Calculated properties

Crystal  Symmetry  Case  Theory  Remark  Directionally averaged hole effective mass (harmonic mean) [mₑ]
Xe  Im$\bar{3}$m  -  PBEsol+D3(BJ)  doubtful  1.252
γ-TeO$_2$  -  +6.75% shear strain between [010] and [100]  DFT (LDA)  -  3.483
SrS  Pm-3m  at 4.5 GPa  DFT (LDA)  -  0.387
Na3LaCl6  R3  -  HLE17  doubtful  7.314
C$_2$HCl$_5$  Pnma  at 1.5 GPa  r2SCAN+rVV10+SOC  -  2.618
SiP$_2$O$_7$  P6$_3$/m  -1% biaxial strain in the (0001) plane  WC  -  1.826
Hf$_2$Zr$_2$S$_7$Se  P3m1  -1% uniaxial strain along [0001]  DFT (r2SCAN)  -  0.331
n-butane (C$_4$H$_{10}$)  -  at 2 GPa  HSE06+D3  doubtful  4.034
C$_4$H$_4$GaI$_3$N$_2$  P$\bar{1}$  -3.6% biaxial strain in the (010) plane, other dimensions held  rVV10  doubtful  1.561
InSe  -  sheet, -0.8% uniaxial strain along a shortest lattice vector  PBEsol+D3(BJ)  doubtful  3.290
PbBi$_2$O$_6$  P$\bar{3}$1m  at 7.5 GPa  GLLB-SC  -  0.525
CsTaAs2O8  C2/m  +0.5% biaxial strain in the (010) plane  DFT-PBEsol  doubtful  3.817